Calculated properties

| Crystal | System | Functional | Remark | Result |
|---|---|---|---|---|
| gas-phase reaction CF2O → CFO + F | - | a collision-limit estimate on PBE0-D3(BJ) with Lindemann falloff | not checked against measurements | lg(k_upper / s⁻¹) at 300 °C, 100 Pa of N2 -32.9 |
| gaseous TaOF3⁻ | doublet, anion of: trifluorooxotantalum | ωB97X-D3(BJ) | - | Hirshfeld charge of the tantalum atom 0.50 e; Hirshfeld charge of the oxygen atom -0.52 e; algebraically smallest Hirshfeld charge of an individual fluorine atom -0.34 e; highest net charge on an individual fluorine atom from Hirshfeld population analysis -0.32 e; Ta Hirshfeld spin population 0.88; O Hirshfeld spin population 0.02 |
| O interstitial in an amorphous In-Ga mixed oxide (In:Ga = 1:1 by moles of metal) | at a site where it rests at charge 0 as a peroxide ion, with O bonded to Ga at 1.96 Å, Ga at 2.01 Å, and O bonded to Ga at 1.89 Å | HISS | a learned potential made the glass; not checked against measurements, and a related check on crystals missed; a single hole may be bound too weakly; one site in one model | (0/−) charge transition level below the CBM 1.00 eV; (−/2−) charge transition level below the CBM 1.63 eV; (0/−) charge transition level above the VBM 2.54 eV; (−/2−) charge transition level above the VBM 1.91 eV |
| ZrO2:Sr (Pca2₁, 3.12% cation-site substitution, 1.56% of O sites vacant for charge balance) | biaxially strained (0%) (001) film, single Zr31SrO63 SQS, coherent polarization reversal by exchange of the polar and nonpolar spacer layers | HSE06 on r2SCAN+rVV10 geometries | - | computed band gap (at the transition state) 5.28 eV |
| gas-phase reaction Ti(iBu)4 → Ti(iBu)3 + iBu | - | r2SCAN-D4//PBE0-D3(BJ) | - | BDE_298 248.3 kJ/mol |
| Cu2O(100) with 5.6 bridging OH per 100 Å² (model for the native oxide on copper) | aniline adsorbed, supercell area 1.43 nm², p_gas = 10 Pa | transition-state theory on HSE06-D3(BJ)//r2SCAN+rVV10 | not checked against measurements | log10 of the equilibrium fractional coverage by the intact molecule at 250 °C, ignoring reactions -4.8 |
| hydrogen-terminated germanium (111) with one Ge-H bond per top-layer atom | etch step (*Ge)3GeH + H2O(g) + NH3(g) → (*Ge)3Ge(OH) + H2(g) + NH3(g) (H2O replacing H, with NH3 as the proton's relay), computational cell spanning 1.25 nm² in the surface plane | transition-state theory on HSE06-D3(BJ)//r2SCAN+rVV10 | r2SCAN+rVV10 missed its lab check on barriers | log10 k (k in s⁻¹, reaction from the adsorbed state, 25 °C) -12.4; log10 k (k in s⁻¹, reaction from the adsorbed state, 250 °C) -2.7; log10 k (k in s⁻¹, reaction from the adsorbed state, 600 °C) 2.5 |
| CH3CH2OH* + Cl* → CH3CH2O* + HCl* step on the (111) surface of Ni | - | harmonic transition-state theory on r2SCAN+rVV10//rev-vdW-DF2 | the same calculation in rev-vdW-DF2 missed its lab check on barriers | log10 of the forward rate constant in s⁻¹ at 200 °C, per site at unit coverages -0.9; log10 of the forward rate constant in s⁻¹ at 300 °C, per site at unit coverages 1.5; log10 of the forward rate constant in s⁻¹ at 400 °C, per site at unit coverages 3.2; log₁₀(k_−1/s⁻¹), reverse step, per site with θ = 1 for each reacting adsorbate, T = 300 °C 8.9 |
| an isolated pair of neutral Mn and In atoms | lowest electronic state found, relative to the separate atoms | scalar-relativistic Hartree-Fock | not checked against measurements | interaction potential at an internuclear distance of 0.3 Å 7884.5 eV; interaction potential at an internuclear distance of 0.35 Å 5309.4 eV; interaction potential at an internuclear distance of 0.4 Å 3708.7 eV; interaction potential at an internuclear distance of 0.45 Å 2680.3 eV; interaction potential at an internuclear distance of 0.5 Å 1979.4 eV; interaction potential at an internuclear distance of 0.6 Å 1063.8 eV |
| gaseous Si(OMe)3(OiPr) | name: isopropoxytrimethoxysilane | binary-encounter-Bethe (BEB) theory on Hartree-Fock orbitals with an ωB97M-V threshold | not checked against measurements | total ionisation cross section σ_ion for 12 eV electrons 0.167 Å²; total ionisation cross section σ_ion for 15 eV electrons 1.53 Å²; total ionisation cross section σ_ion for 20 eV electrons 5.96 Å²; total ionisation cross section σ_ion for 30 eV electrons 13.8 Å²; total ionisation cross section σ_ion for 50 eV electrons 21.3 Å²; total ionisation cross section σ_ion for 70 eV electrons 23.5 Å² |
| TiN(111), with a full layer of O in the places of the next N, and H on one O in three versus methylated amorphous SiO2 (a model of SiOCH), with 2.8 Si-CH3 and 1.4 OH per nm² | initial uptake of bis(ethylcyclopentadienyl)ruthenium after the inhibitor acetic acid (100 Pa; a layer with a one-molecule gap in each cell wherever it stays, which leaves SiOCH with none), precursor at 10 Pa | transition-state theory on rev-vdW-DF2//r2SCAN+rVV10 (no better than guessing on published processes) | this method missed its lab check on sticking probabilities; first steps on ideal surfaces, not a film's selectivity; one patch of a glass that a learned potential made; the limits are for a further step that takes 1 s or no time; the slab may have a lower form; this approach missed its lab check on selectivity; uptake on SiOCH may be too high; uptake on oxidised TiN is rough | lower bound on log10 of the oxidized TiN:SiOCH uptake-rate ratio at 150 °C 1.0; upper limit of log10 of the uptake rate on oxidised TiN over that on SiOCH at 150 °C 4 |
| amorphous Al2O3 with 7.2 OH per nm² | reaction Mo(CO)6 → Mo(CO)5* + CO at a full inhibitor layer of methanesulfonic acid (bound by MeSO3H + OH* → CH3SO3* + H2O; 3.6 per nm²), 1.11 nm² cell | ωB97M-V//r2SCAN+rVV10 | not checked against measurements; one patch of a glass that a learned potential made; the slab has a lower form | reaction energy from the separated reactants to the adsorbed products 1.50 eV; overall reaction energy, separated reactants to separated products 1.63 eV |